| crystal | space group | system | functional | surface energy [J/m2] |
|---|---|---|---|---|
| Na3CuTa4O12 | P-4m2 | (001) surface | DFT (r2SCAN) | 1.25 |